Computed values

Crystal, System, Functional, Remark, Result
"zb-ZnS(110) with one H2S per outermost Zn, 1/3 dissociated into SH + H", "surface S atom (bonded to 2 H and Zn; donating an H bond to Br, donating an H bond to S; level with the adsorbate-free surface's top heavy atom) beside reacted HBr (split into Br (on Zn) and H (on S)), θ = 0.82 nm⁻²", PBEsol ΔSCF on r2SCAN+rVV10 geometries, "its lab check passed, but had no case like this; the surface is metastable, as it has a lower form; other products may be lower", "core-level S 2p3/2 binding energy (from the vacuum level of the adsorbate-free surface, calibrated to one measured line) 168.27 eV; core-level S 2p3/2 binding-energy shift (relative to the substrate's own line) 1.80 eV"
clean monoclinic HfO2(-111) slab, "S atom (bonded to H and C, and to Hf of the surface; donating an H bond to O) of intact adsorbed MeSH, θ = 0.76 nm⁻²", HSE06 ΔSCF on r2SCAN+rVV10 geometries, "its lab check passed, but had no case like this; at best metastable, as a reacted form is lower", "core-level S 2p3/2 binding energy (from the vacuum level of the adsorbate-free surface, calibrated to one measured line) 168.73 eV"